Computed values

Crystal & Space group & System & Method & Remark & Result \\
\hline
monoclinic ZrO₂ & P2₁/c & F-on-O substitution neighboring a Sc-on-Zr substitution, most favourable atomic arrangement for each defect charge & HSE06 & the supercell may bias an open shell's anisotropy; not checked against measurements & strain derivative of the defect formation energy, dE_f/dε, for biaxial tension in the (001) plane, q = +1, EF at the VBM 11 meV/%; dE^f/dε under [100] uniaxial tension, charge state +1, EF = EV 3 meV/% \\
amorphous Ga-Zn oxide (Ga:Zn = 1:1) & - & Zn atom (bonded to 4 O; 2.61 Å from the defect) at an O vacancy holding two H (charge +2; as one H on metal and a hydroxyl; the missing O was bonded to 2 Ga and 1 Zn; nearest metals Ga at 1.8 Å, Zn at 2.2 Å, Ga at 2.9 Å, Zn at 3.1 Å and Ga at 3.2 Å) & HSE06 on r2SCAN geometries & such values missed their lab check; a learned potential made the glass & nuclear quadrupole coupling constant C_Q of ⁶⁷Zn 28.5 MHz \\
monoclinic HfO₂ & P2₁/c & Ca-on-Hf substitution neighboring a Si-on-Hf substitution, charge -1, spin 1/2, about C1 symmetry, nucleus: Ca with 7 O at 2.19 to 2.78 Å, part of the defect, 2.78 Å from the atom with the most spin & DD-PBE0 on HSE06 geometries & this charge is never the stable one & eQV_zz/h for ⁴³Ca -6.02 MHz; N↑ − N↓ in the atom's Voronoi cell 0.003 electrons \\
a-InZnO (In:Zn = 1:1) & - & In atom (bonded to 6 O; 3.52 Å from the defect) at interstitial H (charge -1; as H on metal; nearest metals Zn at 1.7 Å, Zn at 1.7 Å, Zn at 2.1 Å, In at 3.4 Å and Zn at 3.5 Å) & HSE06 on r2SCAN geometries & such values missed their lab check, which had only other elements; a learned potential made the glass; usually not the lowest form at this charge; includes a lasting rearrangement of the glass & ¹¹⁵In NMR quadrupolar coupling parameter C_Q 257 MHz \\